a collision-limit estimate on ωB97M-V//PBE0-D3(BJ) predicts that the gas-phase reaction ReCp(CO)2(CNMe) → ReCp(CO)(CNMe) + CO (CNMe: methyl isocyanide) (remark: not checked against measurements; a ground state's spin is unsure) has a common logarithm of an upper bound on the high-pressure-limit rate constant in s⁻¹ at 200 °C of -13.3, a common logarithm of an upper bound on the high-pressure-limit rate constant in s⁻¹ at 300 °C of -7.9 and a common logarithm of an upper bound on the high-pressure-limit rate constant in s⁻¹ at 400 °C of -4.1. a collision-limit estimate on ωB97M(2)//PBE0-D3(BJ) gives the gas-phase reaction Ti(OMe)3(OtBu) → Ti(OMe)2(OtBu) + OMe (remark: not checked against measurements) a common logarithm of an upper bound on the high-pressure-limit rate constant in s⁻¹ at 200 °C of -23.7, a common logarithm of an upper bound on the high-pressure-limit rate constant in s⁻¹ at 300 °C of -16.1 and a common logarithm of an upper bound on the high-pressure-limit rate constant in s⁻¹ at 400 °C of -10.7. a collision-limit estimate on ωB97M(2)//PBE0-D3(BJ) gives the gas-phase reaction SiMe3F → SiMe3 + F (remark: not checked against measurements) a common logarithm of an upper bound on the high-pressure-limit rate constant in s⁻¹ at 200 °C of -56.0, a common logarithm of an upper bound on the high-pressure-limit rate constant in s⁻¹ at 300 °C of -43.2 and a common logarithm of an upper bound on the high-pressure-limit rate constant in s⁻¹ at 400 °C of -34.2. a collision-limit estimate on ωB97M-V//PBE0-D3(BJ) gives the gas-phase reaction TaF3Cl2 → TaF3Cl + Cl (remark: not checked against measurements) a common logarithm of an upper bound on the high-pressure-limit rate constant in s⁻¹ at 200 °C of -26.4, a common logarithm of an upper bound on the high-pressure-limit rate constant in s⁻¹ at 300 °C of -18.7 and a common logarithm of an upper bound on the high-pressure-limit rate constant in s⁻¹ at 400 °C of -13.3. a collision-limit estimate on ωB97M-V//PBE0-D3(BJ) gives the gas-phase reaction ZnMe(OCH2CF3) → ZnMe + OCH2CF3 (remark: not checked against measurements) a common logarithm of an upper bound on the high-pressure-limit rate constant in s⁻¹ at 200 °C of -24.6, a common logarithm of an upper bound on the high-pressure-limit rate constant in s⁻¹ at 300 °C of -17.1 and a common logarithm of an upper bound on the high-pressure-limit rate constant in s⁻¹ at 400 °C of -11.8. a collision-limit estimate on ωB97M(2)//PBE0-D3(BJ) gives the gas-phase reaction Ti(MeCp)I3 → Ti(MeCp)I2 + I (remark: not checked against measurements) a common logarithm of an upper bound on the high-pressure-limit rate constant in s⁻¹ at 200 °C of -9.0, a common logarithm of an upper bound on the high-pressure-limit rate constant in s⁻¹ at 300 °C of -4.4 and a common logarithm of an upper bound on the high-pressure-limit rate constant in s⁻¹ at 400 °C of -1.1. a collision-limit estimate on r²SCAN-D4//PBE0-D3(BJ) predicts that the gas-phase reaction WCl3(NH2)3 → WCl2(NH2)3 + Cl (remark: not checked against measurements) has a common logarithm of an upper bound on the high-pressure-limit rate constant in s⁻¹ at 200 °C of -10.7, a common logarithm of an upper bound on the high-pressure-limit rate constant in s⁻¹ at 300 °C of -5.8 and a common logarithm of an upper bound on the high-pressure-limit rate constant in s⁻¹ at 400 °C of -2.4. a collision-limit estimate on CCSD(T)//PBE0-D3(BJ) predicts that the gas-phase reaction PMe2(NHtBu) → PMe2 + NHtBu (remark: not checked against measurements) has a common logarithm of an upper bound on the high-pressure-limit rate constant in s⁻¹ at 200 °C of -14.9, a common logarithm of an upper bound on the high-pressure-limit rate constant in s⁻¹ at 300 °C of -8.8 and a common logarithm of an upper bound on the high-pressure-limit rate constant in s⁻¹ at 400 °C of -4.5. a collision-limit estimate on CCSD(T)//PBE0-D3(BJ) gives the gas-phase reaction GaFCl2 → GaFCl + Cl (remark: not checked against measurements) a common logarithm of an upper bound on the high-pressure-limit rate constant in s⁻¹ at 200 °C of -27.4, a common logarithm of an upper bound on the high-pressure-limit rate constant in s⁻¹ at 300 °C of -19.7 and a common logarithm of an upper bound on the high-pressure-limit rate constant in s⁻¹ at 400 °C of -14.2. a collision-limit estimate on ωB97M(2)//PBE0-D3(BJ) predicts that the gas-phase reaction BBr3(NH2Me) → BBr3 + MeNH2 (remark: not checked against measurements) has a common logarithm of an upper bound on the high-pressure-limit rate constant in s⁻¹ at 200 °C of 3.0, a common logarithm of an upper bound on the high-pressure-limit rate constant in s⁻¹ at 300 °C of 5.7 and a common logarithm of an upper bound on the high-pressure-limit rate constant in s⁻¹ at 400 °C of 7.6. a collision-limit estimate on ωB97M-V//PBE0-D3(BJ) gives the gas-phase reaction SiH2(SMe2) → SiH2 + Me2S (remark: not checked against measurements) a common logarithm of an upper bound on the high-pressure-limit rate constant in s⁻¹ at 200 °C of 5.2, a common logarithm of an upper bound on the high-pressure-limit rate constant in s⁻¹ at 300 °C of 7.2 and a common logarithm of an upper bound on the high-pressure-limit rate constant in s⁻¹ at 400 °C of 8.6. a collision-limit estimate on PBE0-D3(BJ) gives the gas-phase reaction WF5(OtBu) → WF5 + OtBu (remark: not checked against measurements) a common logarithm of an upper bound on the high-pressure-limit rate constant in s⁻¹ at 200 °C of -22.5, a common logarithm of an upper bound on the high-pressure-limit rate constant in s⁻¹ at 300 °C of -15.1 and a common logarithm of an upper bound on the high-pressure-limit rate constant in s⁻¹ at 400 °C of -9.9.